Simulation summary

BiInS3 (Pnma) / r2SCAN+rVV10 / root-mean-square displacement of Bi along one axis at 298 K 0.116 angstrom / root-mean-square displacement of In along one axis at 298 K 0.108 angstrom / root-mean-square displacement of S along one axis at 298 K 0.103 angstrom
Y2CaS4 (#62) / DFT-r2SCAN / root-mean-square displacement of Ca along one axis at 298 K 0.103 angstrom / root-mean-square displacement of Y along one axis at 298 K 0.087 angstrom / root-mean-square displacement of S along one axis at 298 K 0.090 angstrom
VCrF6 (#148) / r2SCAN+U / root-mean-square displacement of Cr along one axis at 298 K 0.069 angstrom / root-mean-square displacement of V along one axis at 298 K 0.069 angstrom / root-mean-square displacement of F along one axis at 298 K 0.099 angstrom
Ga2MnO4 (#227) / r2SCAN+U / root-mean-square displacement of Mn along one axis at 298 K 0.072 angstrom / root-mean-square displacement of Ga along one axis at 298 K 0.065 angstrom / root-mean-square displacement of O along one axis at 298 K 0.071 angstrom
perovskite MgKF3 / DFT-r2SCAN / root-mean-square displacement of K along one axis at 298 K 0.104 angstrom / root-mean-square displacement of Mg along one axis at 298 K 0.073 angstrom / root-mean-square displacement of F along one axis at 298 K 0.102 angstrom
monoclinic NbInO4 / DFT-r2SCAN / root-mean-square displacement of In along one axis at 298 K 0.068 angstrom / root-mean-square displacement of Nb along one axis at 298 K 0.062 angstrom / root-mean-square displacement of O along one axis at 298 K 0.079 angstrom
La3CuGeS7 (P63) / DFT-r2SCAN / root-mean-square displacement of La along one axis at 298 K 0.087 angstrom / root-mean-square displacement of Cu along one axis at 298 K 0.111 angstrom / root-mean-square displacement of Ge along one axis at 298 K 0.085 angstrom / root-mean-square displacement of S along one axis at 298 K 0.093 angstrom
SnCuDy3Se7 (#173) / DFT-r2SCAN / root-mean-square displacement of Dy along one axis at 298 K 0.111 angstrom / root-mean-square displacement of Cu along one axis at 298 K 0.145 angstrom / root-mean-square displacement of Sn along one axis at 298 K 0.099 angstrom / root-mean-square displacement of Se along one axis at 298 K 0.104 angstrom
AlGaSrTe4 (#125) / r2SCAN+rVV10 / root-mean-square displacement of Sr along one axis at 298 K 0.133 angstrom / root-mean-square displacement of Ga along one axis at 298 K 0.114 angstrom / root-mean-square displacement of Al along one axis at 298 K 0.113 angstrom / root-mean-square displacement of Te along one axis at 298 K 0.114 angstrom
VBa2N3 (#64) / DFT-r2SCAN / root-mean-square displacement of Ba along one axis at 298 K 0.093 angstrom / root-mean-square displacement of V along one axis at 298 K 0.069 angstrom / root-mean-square displacement of N along one axis at 298 K 0.103 angstrom
rock-salt SrPo / r2SCAN+rVV10 / root-mean-square displacement of Sr along one axis at 298 K 0.117 angstrom / root-mean-square displacement of Po along one axis at 298 K 0.112 angstrom
BaZr(BO3)2 (R-3c) / DFT-r2SCAN / root-mean-square displacement of Ba along one axis at 298 K 0.101 angstrom / root-mean-square displacement of Zr along one axis at 298 K 0.076 angstrom / root-mean-square displacement of B along one axis at 298 K 0.086 angstrom / root-mean-square displacement of O along one axis at 298 K 0.113 angstrom
Mg2Si (#225) / DFT-r2SCAN / root-mean-square displacement of Mg along one axis at 298 K 0.097 angstrom / root-mean-square displacement of Si along one axis at 298 K 0.082 angstrom
Sc2Ba3F12 (#127) / DFT-r2SCAN / root-mean-square displacement of Ba along one axis at 298 K 0.093 angstrom / root-mean-square displacement of Sc along one axis at 298 K 0.083 angstrom / root-mean-square displacement of F along one axis at 298 K 0.112 angstrom
Ni7Sr9O21 (#167) / r2SCAN+U / root-mean-square displacement of Sr along one axis at 298 K 0.080 angstrom / root-mean-square displacement of Ni along one axis at 298 K 0.071 angstrom / root-mean-square displacement of O along one axis at 298 K 0.088 angstrom
SnAu2Cs2S4 (#70) / r2SCAN+rVV10 / root-mean-square displacement of Cs along one axis at 298 K 0.167 angstrom / root-mean-square displacement of Au along one axis at 298 K 0.142 angstrom / root-mean-square displacement of Sn along one axis at 298 K 0.130 angstrom / root-mean-square displacement of S along one axis at 298 K 0.146 angstrom